Simulation summary

Compound	Symmetry	Case	Theory	Remark	Result
diamond cubic Si	Fd-3m	Au on Si's site next to Bi on Si's site, net spin 0 μB at charge 0 and 1 μB at charge -1	r2SCAN	the spin is unsure; such values missed their lab check	FWHM at 0 K of the luminescence from electron capture by a centre of charge 0 0.08 eV; emission linewidth at 0 K for hole capture by the -1 charge state 0.07 eV
boron nitride (BN)	F-43m, No. 216	Mn_B center, μ_tot(q = +1) = 1 μB, μ_tot(q = 0) = 2 μB, q = 0 in a metastable atomic configuration	HISS	a lower electronic state was found; such values missed their lab check	FWHM at 0 K of the luminescence from electron capture by a centre of charge +1 0.54 eV; emission linewidth at 0 K for hole capture by the 0 charge state 0.56 eV
alpha-alumina	-	Mo_Al center, μ_tot(q = -3) = 0 μB, μ_tot(q = -4) = 1 μB, q = -3 in a metastable atomic configuration	HISS	a lower electronic state was found; an unsure charge correction; such values missed their lab check	FWHM at 0 K of the luminescence from electron capture by a centre of charge -3 0.71 eV; emission linewidth at 0 K for hole capture by the -4 charge state 0.70 eV
rutile titanium dioxide	-	Os_Ti center, net spin moment: 0 μB for charge +4, 1 μB for charge +3	DD-r2SCAN	an unsure charge correction; depends on the cell's size; such values missed their lab check	FWHM at 0 K of the luminescence from electron capture by a centre of charge +4 0.52 eV
hexagonal lanthanum oxide	P-3m1, No. 164	C_O center, μ_tot(q = +6) = 0 μB, μ_tot(q = +5) = 1 μB, q = +6 in a metastable atomic configuration	r2SCAN	one charge is never the lowest (negative U); an unsure charge correction; such values missed their lab check	FWHM at 0 K of the luminescence from electron capture by a centre of charge +6 0.41 eV
α-quartz silica	-	Al_Si-Ge_Si pair, net spin moment: 1 μB for charge 0, 0 μB for charge -1	HISS	such values missed their lab check	FWHM at 0 K of the luminescence from electron capture by a centre of charge 0 0.74 eV
gallium phosphide (GaP)	-	Pd_Ga center, net spin moment: 3 μB for charge 0, 2 μB for charge -1	HSE06	the spin is unsure; such values missed their lab check	FWHM at 0 K of the luminescence from electron capture by a centre of charge 0 0.12 eV; emission linewidth at 0 K for hole capture by the -1 charge state 0.15 eV
beta-gallium oxide	-	Mo_Ga center, at the Ga site with 6 O neighbors (average distance 2.00 Å), spin moment 2 μB in the +1 charge state and 3 μB in the 0 charge state	r2SCAN	the host also self-traps holes; such values missed their lab check	emission linewidth at 0 K for hole capture by the 0 charge state 0.53 eV